First-principles data

Formula & Space group & Theory & Bulk modulus [GPa] \\
\hline
Ti$_4$GaGe$_3$Sb$_3$Te & P$\bar{4}$m2 & DFT-r2SCAN & 88 \\